At the DFT (r2SCAN) level, AgPt₂Te₃ (P3̄m1, #164) shows a main component Vzz of the EFG tensor at Ag of -1.30 ×10²¹ V/m², an EFG asymmetry (Ag) of 0.00, a main component Vzz of the EFG tensor at Te of -14.9 ×10²¹ V/m² and an EFG asymmetry (Te) of 0.91. At the DFT (r2SCAN) level, Al₂NbNi₉ (P4/mmm, #123) shows a main component Vzz of the EFG tensor at Nb of 1.49 ×10²¹ V/m², an EFG asymmetry (Nb) of 0.00, a modulus of the niobium nuclear quadrupole coupling e²Qq/h of 11.5 MHz, a highest ν_NQR(Nb) of 1.92 MHz and a main component Vzz of the EFG tensor at Al of 0.02 ×10²¹ V/m². At the DFT (r2SCAN) level, AgScY (I4mm, #107) shows a main component Vzz of the EFG tensor at Ag of -4.46 ×10²¹ V/m² and an EFG asymmetry (Ag) of 0.00. According to DFT (r2SCAN), Ta2Pd9Sn (P4/mmm) has a main component Vzz of the EFG tensor at Ta of -2.25 ×10²¹ V/m², an EFG asymmetry (Ta) of 0.00, a modulus of the tantalum nuclear quadrupole coupling e²Qq/h of 172 MHz, a highest ν_NQR(Ta) of 36.9 MHz, a main component Vzz of the EFG tensor at Sn of -3.01 ×10²¹ V/m² and an EFG asymmetry (Sn) of 0.00. According to r²SCAN+rVV10, C₁₂H₂₄Al₂F₁₂N₂₄Zn₃ (R3̄, #148) has a main component Vzz of the EFG tensor at Al of 0.051 ×10²¹ V/m², an EFG asymmetry (Al) of 0.00, a modulus of the aluminum nuclear quadrupole coupling e²Qq/h of 0.180 MHz and a highest ν_NQR(Al) of 0.054 MHz. According to r²SCAN+rVV10, La₂SbZn (Amm2, #38) has a main component Vzz of the EFG tensor at Zn of 2.61 ×10²¹ V/m², an EFG asymmetry (Zn) of 0.44, a modulus of the zinc nuclear quadrupole coupling e²Qq/h of 7.70 MHz, a highest ν_NQR(Zn) of 2.23 MHz, a main component Vzz of the EFG tensor at Sb of -8.08 ×10²¹ V/m² and an EFG asymmetry (Sb) of 0.20. According to DFT (r2SCAN), As₂KLiSi (C2/m, #12) has a main component Vzz of the EFG tensor at K of 1.07 ×10²¹ V/m², an EFG asymmetry (K) of 0.88, a modulus of the potassium nuclear quadrupole coupling e²Qq/h of 1.55 MHz, a highest ν_NQR(K) of 0.872 MHz, a main component Vzz of the EFG tensor at Li of -0.086 ×10²¹ V/m² and an EFG asymmetry (Li) of 0.21. At the DFT (r2SCAN) level, Mn10Ge3Si3 (P-62m) shows a main component Vzz of the EFG tensor at Ge of 8.73 ×10²¹ V/m², an EFG asymmetry (Ge) of 0.76, a modulus of the germanium nuclear quadrupole coupling e²Qq/h of 41.4 MHz, a highest ν_NQR(Ge) of 6.56 MHz, a main component Vzz of the EFG tensor at Si of 3.34 ×10²¹ V/m² and an EFG asymmetry (Si) of 0.82. At the DFT (r2SCAN) level, CaNO₂Ta (Pmc2₁, #26) shows a main component Vzz of the EFG tensor at Ta of -14.2 ×10²¹ V/m², an EFG asymmetry (Ta) of 0.96, a modulus of the tantalum nuclear quadrupole coupling e²Qq/h of 1088 MHz, a highest ν_NQR(Ta) of 210 MHz, a main component Vzz of the EFG tensor at N of -2.86 ×10²¹ V/m² and an EFG asymmetry (N) of 0.38. At the r²SCAN+rVV10 level, I₈In₃SnTl₃ (R3̄m, #166) shows a main component Vzz of the EFG tensor at Tl of 3.23 ×10²¹ V/m², an EFG asymmetry (Tl) of 0.58, a main component Vzz of the EFG tensor at In of 1.21 ×10²¹ V/m², an EFG asymmetry (In) of 0.51, a modulus of the indium nuclear quadrupole coupling e²Qq/h of 22.7 MHz and a highest ν_NQR(In) of 3.70 MHz. At the DFT (r2SCAN) level, Ca₆Mg₂P (Fm3̄m, #225) shows a main component Vzz of the EFG tensor at Ca of -3.55 ×10²¹ V/m², an EFG asymmetry (Ca) of 0.00, a modulus of the calcium nuclear quadrupole coupling e²Qq/h of 3.50 MHz, a highest ν_NQR(Ca) of 0.751 MHz, a main component Vzz of the EFG tensor at Mg of 0.00 ×10²¹ V/m² and a main component Vzz of the EFG tensor at P of 0.00 ×10²¹ V/m². At the r²SCAN+U level, KMnH2BP2O9 (P21/c) shows a main component Vzz of the EFG tensor at K of -2.48 ×10²¹ V/m², an EFG asymmetry (K) of 0.89, a modulus of the potassium nuclear quadrupole coupling e²Qq/h of 3.62 MHz, a highest ν_NQR(K) of 2.03 MHz, a main component Vzz of the EFG tensor at Mn of -1.41 ×10²¹ V/m² and an EFG asymmetry (Mn) of 0.79.